Ir5CoV4 in P4/mmm, no. 123 by DFT (r2SCAN) -> theoretical VBM–CBM gap 0.00 eV
CuKIF in P3m1, no. 156 by hybrid DFT (HSE06) -> theoretical VBM–CBM gap 3.13 eV
GaCd2RbO4 in I-42m, no. 121 by hybrid DFT (HSE06) -> theoretical VBM–CBM gap 2.32 eV
Tl3AsO4 in P63, no. 173 by GW (G₀W₀@r2SCAN) -> theoretical VBM–CBM gap 4.22 eV
Ca3LiSbO6 in R-3c, no. 167 by GW (G₀W₀@r2SCAN) -> theoretical VBM–CBM gap 6.33 eV
UCdNa2Cl8 in P2/m, no. 10 by hybrid DFT (HSE06) -> theoretical VBM–CBM gap 3.25 eV
Hg2KCsSb2 in P-3m1, no. 164 by hybrid DFT (HSE06) -> theoretical VBM–CBM gap 0.00 eV
InNiGe in F-43m, no. 216 by DFT (r2SCAN) -> theoretical VBM–CBM gap 0.00 eV
Ga12Pt6Ba in R-3m, no. 166 by DFT (r2SCAN) -> theoretical VBM–CBM gap 0.00 eV
Rb2Co(SeO4)2·6H2O in P21/c, no. 14 by hybrid DFT (HSE06) -> theoretical VBM–CBM gap 4.64 eV
ZrInMnF7 in Cmcm, no. 63 by hybrid DFT (HSE06) -> theoretical VBM–CBM gap 5.06 eV
Rb4PoS in R-3m, no. 166 by hybrid DFT (HSE06) -> theoretical VBM–CBM gap 2.19 eV
Ba3Si4P6 in P21/m, no. 11 by hybrid DFT (HSE06) -> theoretical VBM–CBM gap 1.08 eV
PaMnRbO5 in Cc, no. 9 by hybrid DFT (HSE06) -> theoretical VBM–CBM gap 2.21 eV
Pr4Se3O10F6 in C2/c, no. 15 by DFT (r2SCAN) (remark: 4f levels left out) -> theoretical VBM–CBM gap 4.80 eV
C13H10Br2N2 in C2/c, no. 15 by r2SCAN+rVV10 -> theoretical VBM–CBM gap 3.52 eV